Computed values

We ran r2SCAN on Fe4Re [#69] and found that its bulk modulus K is 204 GPa.

When manganic oxide [#15] is calculated with r2SCAN+U, the current spin polarization along the optimal direction is 0.00 %, the maximum altermagnetic spin splitting is 0.00 eV, the average AM spin splitting is 0.000 eV and the E(lowest non-altermagnetic order) − E(lowest altermagnetic order) is -37.5 meV per magnetic atom.

We ran r2SCAN on BeSiBN3 [#21] and found that its magnetization M is 0.00 Bohr magnetons per atom.

When iron thiophosphate [#12] is calculated with r2SCAN+rVV10, the computed bandgap energy is 0.59 eV.

When Fe6CdAg4Cs2F26 [#166] is calculated with r2SCAN, the crystal density is 4.52 g/cm^3, the formation energy ΔE_cp relative to the most competing phases is 20 meV/atom and the E_coh is 4.03 eV atom⁻¹.

When La2FeRhTe6 [P21/c] is calculated with r2SCAN+rVV10, the maximum on-site magnetic moment is 3.18 μ_B, the volume magnetization μ_0M is 0.14 T, the modulus of the electron spin polarization P(E_F) is 47 % and the energy gain of the FM state over the most stable alternative spin configuration is 5 meV per magnetic atom.

When TcCrOF5 [#13] is calculated with r2SCAN+U, the atomic volume is 12.4 Å³/atom.

We ran r2SCAN+rVV10 on K2NaLiNb4O8 [P-3m1] and found that its atomic volume is 11.3 Å³/atom.

We ran r2SCAN+U on VCo2O5 [#15] and found that its magnetization M is 0.00 Bohr magnetons per atom.

We ran r2SCAN on Ba4LiB3N6 [#229] and found that its computed bandgap energy is 2.62 eV.

When the (112) surface of Mn2TiSi [P4/mmm] is calculated with r2SCAN, the work function φ is 3.97 eV.

We ran r2SCAN+rVV10 on Bi5Sn3Sc [#156] and found that its crystal density is 7.91 g/cm^3, its formation energy ΔE_cp relative to the most competing phases is 95 meV/atom, its E_coh is 3.14 eV atom⁻¹ and its DOS at the Fermi level is 0.33 per eV per atom.

When HeBa3C6 [#166] is calculated with r2SCAN, the crystal density is 4.77 g/cm^3, the E_coh is 4.81 eV atom⁻¹ and the DOS at the Fermi level is 0.297 per eV per atom.

When Sb2Po2Te [#166] is calculated with r2SCAN+D4, the bulk modulus K is 34 GPa.

We ran r2SCAN+rVV10 on BiGa2SrAs [#12] and found that its magnetization M is 0.00 Bohr magnetons per atom.

When RePdP2 [Pnnm] is calculated with r2SCAN+rVV10, the E_form is -0.34 eV atom⁻¹.